Computed values

## HfTaN3 (R-3, #148)
DFT (r2SCAN) results
volumetric mass density: 11.08 g cm⁻³
cohesive energy per atom: 7.25 eV/atom

## La2Si (I4/mcm)
DFT (r2SCAN) results
mean atomic volume: 30.7 Å³ per atom

## wurtzite CdS
r2SCAN+rVV10 results
rigidity modulus: 16 GPa
Young's modulus: 44 GPa
measured: shear modulus 15 GPa, Young's modulus 42 GPa (hexagonal, 293 K, polycrystal average from single-crystal data)

## Na8SrZnW2N8 (C2, #5)
hybrid DFT (HSE06) results
mean atomic volume: 15.2 Å³ per atom